With r2SCAN, we obtain for SrNiCuSi2 (I-4m2, no. 119) a lightness (L*) of 66, a CIELAB a* of 7, a color parameter b* of -5 and a chroma in the CIE L*a*b* colour space of 8.

Calculations on Rb3KZn2F9 (P-3m1, no. 164) with r2SCAN yield an on-site magnetic moment m_Zn of 0.16 Bohr magnetons.